r2SCAN run on amorphous InGaZnO4, O atom (bonded to 2 Ga and 1 Zn; 3.83 Å from the defect) at an O vacancy holding one H (charge +1; as H on metal; the missing O was bonded to 1 Ga and 2 Zn; nearest metals Zn at 1.8 Å, Zn at 2.6 Å, Ga at 3.5 Å, Zn at 3.6 Å and Zn at 3.6 Å) (remark: such values missed their lab check; a learned potential made the glass; includes a lasting rearrangement of the glass) finished: ¹⁷O quadrupolar coupling constant C_Q = 5.19 MHz, asymmetry ηQ of the quadrupole coupling tensor = 0.71